Calculated properties

- extra H atom at an interstitial site near the amorphous La2O3/amorphous HfO2 interface, 0.7 Å into the amorphous La2O3 from interface 1, bonded to 1 O at charge +1, bonded to 1 Hf + 2 La at charge -1, Fermi level at the VBM of amorphous La2O3, against H2 molecules: r2SCAN (remark: one site in one model; not converged with the cell's size; not checked against measurements) ΔE_f, charge state -1 2.67 eV
- rutile (TiO2), tantalum incorporated on the titanium sublattice, charge 0, spin 1/2, about C2v symmetry, nucleus: Ti with 6 O at 1.93 to 2.00 Å, 3.56 Å from the atom with the most spin, mean of 2 alike: DD-PBE0 on HSE06 geometries (remark: hardly checked against measurements for such a metal; the defect's images may have set the spin's place; much of the isotropic part may be the PAW potential's error; the orbital term is left out, and may be large) isotropic hyperfine parameter a for ⁴⁷Ti -2.17 MHz
- bare W(110) slab, N atom (bonded to 3 F, and to W of the surface) of intact adsorbed NF3, coverage 0.88 per nm²: r²SCAN+rVV10 (remark: at best metastable, as a reacted form is lower) distance from N to its nearest bonded F neighbour 1.39 angstrom, distance from N to its farthest bonded F neighbor 1.40 angstrom, N–W bond length to the surface 2.31 angstrom, height h above the top non-H atom of the adsorbate-free slab 2.4 angstrom
- amorphous SnO2 network, reaction Sn-O + HBr → Sn-Br + H-O of one molecule with one Sn-O bond, at one 2.23 Å bond picked for a low transition state, with the attacked Sn bonded to 6 O, and the leaving O to 3 Sn at angles of 99° and 147° to the bond, in the product: r²SCAN+rVV10 (remark: a learned potential made the glass; other bonds change too; the molecule splits at another bond first) Sn–O distance (attacked atom to leaving atom) 2.74 angstrom, separation between the Sn under attack and the incoming molecule's Br 2.69 angstrom, r(Br_mol···H_transferred) 3.31 angstrom, O···H distance (leaving atom to transferred atom) 0.99 angstrom
- Sn(OH)F2-OSn(OH)3 cluster model of SnO2 at the second transition state of tin–oxygen bond scission by HF2⁻ in aqueous medium, 3 further explicit waters, etchant at 1 mol/L, a path on which the metal first binds the new group; at this point: Sn-F forms, Sn-O breaks and H transfer: B3LYP-D4/C-PCM length of the Sn–O bond to the leaving group 2.107 angstrom, magnitude of the imaginary vibrational frequency 174 cm⁻¹, interatomic distance r(Sn-F) for the developing bond 2.514 angstrom, ∠(incoming group···central atom–leaving group) 67 deg
- Fe [Im-3m], in shear on (112) along [11-1], other stresses relaxed: PBEsol (remark: functionals differ widely for this metal) true shear stress τ at γ = 21% 13.9 GPa
- silicon monovacancy near the interface of HfSiO4 with the (001) face of silicon, 0.4 Å into the Si from interface 1, the upper (001) face of Si against HfSiO4, at a site bonded to 2 O + 2 Si: HISS (remark: one site in one model; shallow levels aren't counted; includes a wider rearrangement of the stack) equilibrium charge state for any Fermi level position in the Si gap 0.00 e
- amorphous GeO2, reaction Ge-O + HCl → Ge-Cl + H-O of one molecule with one Ge-O bond, at one 1.74 Å bond picked as typical, with the attacked Ge bonded to 4 O, and the leaving O to 2 Ge at an angle of 127° to the bond: transition-state theory on r²SCAN+rVV10 (remark: not checked against measurements; a learned potential made the glass; other bonds change too; rough, as the saddle's unstable mode wasn't resolved; the attacked bond doesn't fully break; a higher saddle may lie on the way; no tunnelling or back reaction) log10 of the frequency factor in s⁻¹ at 900 °C, zero-point term included 10.5
- beta-Si3N4, aluminum incorporated on the silicon sublattice adjacent to carbon incorporated on the silicon sublattice, in its lowest form at each charge: DD-r²SCAN (remark: the supercell may bias an open shell's anisotropy; not checked against measurements) slope of the defect formation energy versus biaxial strain in the (001) plane (tensile positive) for charge state 0 -147 meV/%, strain derivative of the defect formation energy for uniaxial stress along [100] (tensile strain positive), charge state 0, minimum over defect orientations -120 meV/%, maximum ∂E_form/∂ε over orientations, uniaxial tension along [100] with lateral relaxation, charge state 0 66 meV/%
- GaP, nitrogen incorporated on the phosphorus sublattice adjacent to a hydrogen interstitial, charge +1, atom: P with 4 Ga at 2.29 to 2.40 Å, 3.4 Å from the defect: r²SCAN ΔSCF (remark: such values missed their lab check, which had only other elements; one k-point can split like atoms by about 0.3 eV) P 2p core-level shift relative to the perfect crystal 0.50 eV, initial-state P 2p binding-energy shift with respect to the pristine crystal 0.51 eV, final-state contribution to the P 2p core-level shift relative to the perfect crystal -0.01 eV
- non-crystalline InGaZnO4 formed by cooling at 3 kelvin per picosecond, nearest metal to an H on metal at interstitial H (charge -1): LAK ΔSCF on r²SCAN geometries (remark: not checked against measurements; a learned potential made the glass; most sites include a lasting rearrangement of the glass; most sites probably have a lower form) 1σ scatter in ΔE_B(In 3d) over 8 sites where the atom is In 0.30 eV
- wet-etch step in which aqueous HF2⁻ and NH4⁺ together break the Ge-O bond of the GeO2 model Ge(OH)3-OGe(OH)3, 3 further explicit waters, etchant at 1 mol/L, its parts already together, associative path: PBE0-D3(BJ)/SMD//B3LYP-D4 (remark: this method missed its lab check) relative Gibbs energy of the pre-reactive complex (25 °C, separated reactants as zero) -3.4 kJ/mol
- Ti monomer on Pd(111): RPBE (remark: the same calculation in r2SCAN+rVV10 missed its lab check on metal adatoms; the program warned about an electronic state; the slab's magnetism may be an artefact) E_ads (vs. isolated atom, negative = bound) -5.674 eV
- hydroxylated α-Al2O3(0001), with 15.3 bridging OH per nm², adsorbed product of the step O-H* + (O)2BCl* → (O)3B* + HCl (earlier: BCl3 binds at O-H and loses Cl as HCl, then the grafted group loses Cl as HCl to another O-H), coverage 0.73 per nm²: r²SCAN on r²SCAN+rVV10 geometries (remark: the product may have lower forms) ΔE_vac (adsorbate-covered minus adsorbate-free surface) 0.29 eV
- amorphous indium gallium oxide with an atomic In:Ga ratio of 1:2, O atom (bonded to 2 In and 1 Ga; 3.81 Å from the defect) at an O vacancy holding one H (charge -1; as H on metal; the missing O was bonded to 2 Ga; nearest metals Ga at 1.4 Å, Ga at 1.7 Å, Ga at 2.6 Å, In at 2.9 Å and In at 3.5 Å): r2SCAN (remark: such values missed their lab check; a learned potential made the glass; metals trap two of the electrons, and in HSE06 such forms are almost never as stable as charge +1) C_Q (e²qQ/h) of ¹⁷O 5.27 MHz, quadrupolar asymmetry 0.06
- ZnTe, boron incorporated on the zinc sublattice, charge +1, no free-carrier scattering: PBEsol (partly with r²SCAN force constants) + T-matrix and Boltzmann transport (remark: the same calculation in r2SCAN missed its lab check on dopants that give free carriers; the defect's scattering is probably a little low) lattice heat conductivity for 1 × 10¹⁷ defects per cubic centimetre at 300 K 21.6 W/m-K, κ_L at 300 K with 1 × 10¹⁸ defects/cm³ 21.5 W/m-K, κ_L at 300 K with 1 × 10¹⁹ defects/cm³ 20.9 W/m-K, phonon thermal conductivity at 300 K and a defect density of 1 × 10²⁰ cm⁻³ 16.7 W/m-K, lattice thermal conductivity at 300 K for a defect concentration of 1 × 10²¹ cm⁻³ 7.46 W/m-K
- amorphous SiO2 with 4.1 OH per nm², band of the O-H stretch of weakly hydrogen-bonded OH bonded to Si (one mode per cell) at the reacting site after the step O-H* + O-Si(nPr)Cl2* → (O)2Si(nPr)Cl* + HCl (earlier: Si(nPr)Cl3 binds at O-H and loses Cl as HCl), 1.5 nm² cell: rev-vdW-DF2 (remark: such values missed their lab check in r2SCAN+rVV10; one small patch, and a learned potential made the glass; the product may have lower forms) harmonic frequency ω 3640 cm⁻¹
- baddeleyite (ZrO2), nitrogen incorporated on the oxygen sublattice adjacent to silicon incorporated on the zirconium sublattice, charge +2, spin 1/2, on the O site with 3 Zr at a mean 2.09 Å, about C1 symmetry, nucleus: N with 1 O at 1.36 Å, 1 Si at 1.84 Å and 1 Zr at 2.24 Å, part of the defect and with the most spin: PBEsol on HSE06 geometries ¹⁴N isotropic hyperfine coupling constant 24.3 MHz, ¹⁴N anisotropic hyperfine constant b (A∥ = a + 2b) 36.3 MHz, site spin magnetisation (Voronoi-cell integration) 0.670 electrons
- MoF5 adsorbate on a tetragonal MoSi2(112) slab with Si termination and a pre-existing F adlayer of 14.5 atoms nm⁻², 1.24 nm² cell: optB88-vdW//rev-vdW-DF2 (remark: the same calculation in rev-vdW-DF2 missed its lab check on clean surfaces; the surface itself rearranges; the layer rearranges into a lower form than its reference; an adsorbed state may be short-lived; it may split as it lands; the layer has a lower arrangement that the search missed; may include a further rebuilding of the surface; it binds differently on the clean surface) change in E_ads with respect to the pristine surface (positive = less strongly bound) 1.93 eV
- dissociation of adsorbed CH2C(O)CHC(CH)O into adsorbed CH2C(O)CHC(C)O and H on Rh(100): harmonic transition-state theory on optB88-vdW//rev-vdW-DF2 (remark: the same calculation in rev-vdW-DF2 missed its lab check on barriers) log10 of the rate constant of the forward reaction in s⁻¹ at 200 °C 7.4, log10 of the rate constant of the forward reaction in s⁻¹ at 300 °C 8.6, log10 of the rate constant of the forward reaction in s⁻¹ at 400 °C 9.4, 300 °C reverse rate constant per site at unit coverages, log10(k/s⁻¹) 6.7
- vertically stacked bilayer of ZrSSe over HfSe2 (ZrSSe ordered Se-Zr-S from below) in AbC BcA stacking, sites lettered from the bottom, anions in capitals, strained to a common lattice: HSE06-D3(BJ) on r²SCAN+rVV10 geometries (remark: not checked against measurements; sensitive to the layer spacing, which this method didn't relax) stacking energy relative to AbC AbC 41.90 meV per unit cell
- Zr(NEtMe)4 adsorbed on 4H-SiC(0001), with one H on each top Si atom, coverage 0.64 per nm², intact: r²SCAN+rVV10 shortest non-bonded adsorbate H to surface H distance 2.27 angstrom
- near-interface V_Si in the Hf0.5Zr0.5O2/SiO2/Si(001) gate stack, 1.7 Å into the Si from interface 1, the upper (001) face of Si against SiO2, at a site bonded to 4 Si, Fermi level at the VBM of Si, against Si: HSE06 (remark: one site in one model; a nearby site is lower; a lower state of another sort isn't counted; includes a wider rearrangement of the stack; not converged with the cell's size; not checked against measurements) ΔE_f, charge state -2 5.47 eV
- bare GaAs(110), intact adsorbed Cl2, coverage 0.74 per nm²: r²SCAN on r²SCAN+rVV10 geometries (remark: at best metastable, as a reacted form is lower) ΔE_vac (adsorbate-covered minus adsorbate-free surface) 0.50 eV